DFT results

Formula; Case; Functional; Remark; Result
the gas-phase dissociation GeHI⁺ → GeI + H⁺; -; ωB97M-V//ωB97X-D3(BJ); not checked against measurements; dissociation energy D_0 7.25 eV
a-In–Ga–Zn–O with cation ratio In:Ga:Zn = 2:1:1; "Ga atom (bonded to 5 O; 2.85 Å from the defect) at interstitial H (charge -1; as H on metal; nearest metals Zn at 1.6 Å, Zn at 1.7 Å, In at 2.6 Å, Ga at 2.9 Å and Zn at 3.2 Å)"; HSE06 on r2SCAN geometries; "such values missed their lab check; a learned potential made the glass; usually not the lowest form at this charge; includes a lasting rearrangement of the glass"; C_Q (e²qQ/h) of ⁷¹Ga 24.2 MHz
[VOCl2(H2O)3]⁺ dissolved in water; geometry: distorted octahedral, multiplicity: 1; ωB97M-V/SMD//B3LYP-D4 with no outer waters; -; "IAO net charge q(V) 1.31 e; mean IAO partial charge on the Cl ligands -0.32 e; mean IAO fragment charge per aquo ligand 0.20 e; oxo ligand charge (IAO) -0.27 e; charge of the most positive hydrogen atom in the intrinsic atomic orbital basis 0.457 e"
OSG network (SiCOH) of composition Si27C18O45H54 with 1.5 silicon atoms per CH3 group; reaction Si-O + H2 → Si-H + H-O of one molecule with one Si-O bond, single site chosen for a low-energy transition state: bond length 1.64 Å, Si under attack with 3 O and 1 C neighbors, departing O with 2 Si neighbors and a bond angle of 127°; r2SCAN+rVV10; "this method missed its lab check on reaction energies; the glass is a bond-switching model"; "Gibbs energy of reaction ΔrG (25 °C, all partial pressures 1 bar) 1.58 eV; Gibbs energy of reaction ΔrG (400 °C, all partial pressures 1 bar) 2.02 eV; Gibbs energy of reaction ΔrG (900 °C, all partial pressures 1 bar) 2.61 eV"
adlayer of acac on Si-terminated CoSi2(111); 1.49 nm² cell, acac: acetylacetonate; rev-vdW-DF2; -; "φ (coverage 2.7 nm⁻²) 2.97 eV; mean Bader charge per adsorbate at 2.7 per nm² -1.16 e; φ (coverage 3.4 nm⁻²) 2.62 eV; mean Bader charge per adsorbate at 3.4 per nm² -1.16 e"
the aqueous cleavage of the Mo-O bond of MoO2(OH)-OMoO2OH (a cluster model of MoO3) by acetic acid; 3 further explicit waters, etchant at 1 mol/L, a path on which the metal first binds the new group; ωB97M-V/C-PCM//B3LYP-D4; "this method missed its lab check; includes the metal's uptake of water; the metal may hold too few waters; forms with a further bridge, which can be much lower, were left out"; ΔG of the product complex vs. separated reactants (25 °C) 68.3 kJ/mol
amorphous In-Ga-Zn oxide (In:Ga:Zn = 5:1:3); 24 Zn atoms, defect-free, quenched sample 3; DFT-r2SCAN; "not checked against measurements; a learned potential made the glass"; "rms deviation of per-atom initial-state Zn 1s shifts from their mean 0.21 eV; minimum initial-state ΔBE(Zn 1s) referenced to the average BE -0.42 eV; largest upward shift of the Zn 1s core-level binding energy from its site-averaged value (initial-state model) 0.41 eV"
structurally rearranged fluorine-bearing amorphous SiO2 that has adsorbed 2.8 HF molecules per square nanometer; 1.45 nm² surface cell; r2SCAN+rVV10; "a rebuilt layer, which a real surface needn't reach; from a provisional projection; one patch of a glass that a learned potential made"; "initial mean ICOHP of intact O–Si backbonds, surface O later bonded to 1 added H -9.02 eV; back-bond strength as mean ICOHP after modification, intact O–Si bonds of surface O bonded to 1 added H -9.60 eV"
loss of a C atom from CCN* to the Al-terminated Al3Ta(110) surface, leaving CN* + C*; -; r2SCAN+rVV10//rev-vdW-DF2; not checked against measurements; energy of reaction with all species adsorbed separately 1.26 eV
clean (100)-oriented TiN surface; "H2O adsorbed on a full inhibitor layer of 3-hexyne (bound by hexyne → C6H9* + ½ H2; 2.8 per nm²), 1.78 nm² supercell"; rev-vdW-DF2//r2SCAN+rVV10; r2SCAN+rVV10 missed its lab check on layers' densities and losses; adsorption energy for molecular (undissociated) adsorption, negative if favorable -0.99 eV
BH2Cl adsorbate on Mo(321); -; optB88-vdW//rev-vdW-DF2; "the same calculation in rev-vdW-DF2 missed its lab check on binding energies; some starts fell apart, so it may be short-lived"; "ΔG of adsorption at 200 °C and a pressure of 10 Pa, harmonic adsorbate model -1.26 eV; ΔG of adsorption at 300 °C and a pressure of 10 Pa, harmonic adsorbate model -1.00 eV; ΔG of adsorption at 400 °C and a pressure of 10 Pa, harmonic adsorbate model -0.74 eV"
OH-terminated amorphous Ta2O5 (4.7 OH nm⁻²); reaction Mo(C6H6)2 → Mo(C6H6)* + C6H6, 1.27 nm² supercell; optB88-vdW//r2SCAN+rVV10; "r2SCAN+rVV10 missed its lab check on barriers; a lower path may exist; a structure isn't fully relaxed; one patch of a glass that a learned potential made; the products lie above the transition state; the slab has a lower form"; "Ea from the adsorbed state 1.69 eV; TS energy relative to separated reactants 0.39 eV"